{"compound": "CsScSSe", "space_group": "R3m", "method": "DD-RSH-CAM", "calculated band gap [eV]": 2.9}
{"compound": "Ba2Ag5LaSe5S", "space_group": "Cm", "method": "r2SCAN50", "calculated band gap [eV]": 4.4}
{"compound": "Mg₄Sc₄CoNi", "space_group": "Cmmm", "method": "HISS", "calculated band gap [eV]": 0.0}
{"compound": "Mg₂Pd₃Ga", "space_group": "P-3m1", "system": "fixed Mg₂Pd₃Sn cell", "method": "DFT-HSE06", "calculated band gap [eV]": 0.0}